In4AlP5 (I-4m2) was studied in MACE-MPA-0+D3(BJ) (machine-learned potential), where its formation energy equals -0.2 eV per atom.

Hf5ZrAuSn (Pmm2) was studied in r2SCAN+SOC (remark: doubtful: it includes the strain energy of another functional's geometry), where its ΔE_mix vs. Pm-3 Zr6AuSn and Pm-3 Hf6AuSn equals 1.902 meV per atom.

Within DFT (LDA), monoclinic ordered Ta0.75Nb0.25As (C2, #5) (remark: doubtful: it includes the strain energy of another functional's geometry) is found to have a formation energy of -0.6 eV per atom.

Within DFT-PBEsol, Ba6Bi3IBr2 (C2/m) is found to have a lowest Γ-point phonon frequency excluding acoustic modes (imaginary reported as negative) of 38.40 cm^-1.

Within DFT-r2SCAN, tetragonal SrCo2CuO4 (P4/mmm, #123) (remark: doubtful) is found to have a bulk modulus B_0 of 92 GPa.

rhombohedral CaLa2Ir (R3m, #160) (P = 2 GPa) was studied in AM05, where its cell volume per atom equals 33 A^3/atom.

Within PET-MAD-S 1.6+D3(BJ) (machine-learned potential), rhombohedral Sc4In2YN7 (R3m, #160) (remark: without LO-TO splitting) is found to have a highest Γ-point phonon frequency of 660 cm^-1.

triclinic KGaGeSeS3 (P1, #1) was studied in DFT-PBEsol, where its lowest Γ-point phonon frequency excluding acoustic modes (imaginary reported as negative) equals 50.35 cm^-1, its orientationally averaged electronic relative permittivity ε_r,∞ equals 5.049 and its zero-frequency electronic refractive index (directional average) equals 2.247.